Q: What does DFT-HSE06 give for MgY2Ni9 (R3m)?
A: The cell volume per atom is 14.1 Å3/atom.

Q: What does DFT-HSE06 give for a neutral vanadium-on-W antisite defect in ZrV4W (F-43m) (24-atom supercell, referenced to the pure elements) (remark: doubtful: it includes the strain energy of another functional's geometry)?
A: The energy of formation is 0.96 eV.

Task: estimate the MACE-MPA-0 (machine-learned potential) result for an Al_Ga[0] center in PtGaAl4 (Fddd) (24-atom supercell, referenced to the pure elements).
Answer: energy of formation 0.52 eV

Q: What does DFT-PBEsol give for a thin (100)-oriented layer of SrPd2InSn (~9 Å thick, indexed on the ordered crystal's axes, outermost Sn replaced by Si)?
A: The work function Φ is 3.69 eV.

Q: What does DFT-r2SCAN give for Rh2CoAl (P3m1)?
A: The density of states N(E) averaged over approximately E_F ± 0.2 eV is 0.801 states/eV per atom, the Fermi velocity averaged over the Fermi surface is 3.341 10⁵ m/s, the spin polarization near E_F is 7.37 % and the largest atomic spin magnetic moment is 1.515 μ_B.

Q: What does DFT-r2SCAN give for a thin (001)-oriented layer of Au2Cu3 (around 15 angstroms thick, outermost gold swapped out for palladium)?
A: The density of states N(E) averaged over approximately E_F ± 0.2 eV is 0.347 states/eV per atom.

Q: What does DFT-PBEsol give for a Ba_Cs center in CsYMnBr6 (P312) (1/6 substitution)?
A: The total spin moment per cell is 29 μ_B and the largest atomic spin magnetic moment is 4.363 μ_B.

Q: What does MACE-MPA-0 (machine-learned potential) give for an As_Sb[0] center in a sheet of SbAsO3 (30-atom supercell, referenced to the pure elements)?
A: The energy of formation is 0.39 eV.

Q: What does DFT-HSE06 give for Zn3S2Se (P-4m2)?
A: The theoretical widest gap in the density of states around E_F is 2.871 eV and the theoretical HOMO-LUMO gap is 2.871 eV.

Task: estimate the DFT-PBEsol result for the (010) surface of Ir2NiCu2Al5 (Amm2) (6.3 Å film).
Answer: surface formation energy 1.57 J/m²

Task: estimate the DFT (LDA) result for a Bi_Sn center in Pd3Sn2S2 (I213) (1/8 substitution).
Answer: density of states N(E) averaged over approximately E_F ± 0.4 eV 0.333 states/eV per atom

Q: What does BLYP give for ZrVS4 (010) (Pc) (18.1 Å thin film) (remark: doubtful: it includes the strain energy of another functional's geometry)?
A: The surface formation energy is 0.42 J/m².

Q: What does GW (G₀W₀@PBEsol) give for a Nb_Ta center in Ca2Ta2O7 (C2/m) (1/6 substitution)?
A: The theoretical widest gap in the density of states around E_F is 6.263 eV and the theoretical HOMO-LUMO gap is 6.263 eV.

Task: estimate the DFT-HSE06 result for a V_Y[0] center in Y2Rh3Au (R-3m) (24 atoms per supercell).
Answer: density of states N(E) averaged over approximately E_F ± 0.4 eV 0.568 states/eV per atom

Task: estimate the DFT-HSE06 result for Zn3Sn5O8 (P4mm).
Answer: hole effective mass m_h* harmonically averaged over directions 1.512 m_0

Q: What does DFT-HSE06 give for a B_Al center in β-AgAlO2 (1/8 substitution) (remark: doubtful: it includes the strain energy of another functional's geometry)?
A: The ΔE_sub is 2.04 eV.